First-principles data

BaMg2PtIn [I4mm, no. 107] by r2SCAN -> size of the Mg NMR quadrupolar coupling CQ 4.04 MHz, highest Mg NQR frequency 1.09 MHz, electric field gradient (EFG) Vzz at indium nuclei -7.87 ×10²¹ V/m², η of the EFG at In 0.00, size of the In NMR quadrupolar coupling CQ 147 MHz, highest In NQR frequency 24.5 MHz
Sr3YCrO6 [R-3c, no. 167] by r2SCAN+U -> size of the O NMR quadrupolar coupling CQ 2.05 MHz, highest O NQR frequency 0.598 MHz
CuTi(PO4)2 [P21/m] by r2SCAN+U -> size of the Ti NMR quadrupolar coupling CQ 37.7 MHz, highest Ti NQR frequency 7.93 MHz
HfNb2Re3 [P4/mmm] by r2SCAN -> size of the Nb NMR quadrupolar coupling CQ 1.45 MHz, highest Nb NQR frequency 0.242 MHz